At the r²SCAN+rVV10 level, FeTaSe3 (C2/m) shows an E_form of -0.70 eV per atom.
At the r2SCAN meta-GGA level, tetragonal lanthanum silver antimonide (LaAgSb2) (P4/nmm, No. 129) shows an E_form of -0.85 eV per atom.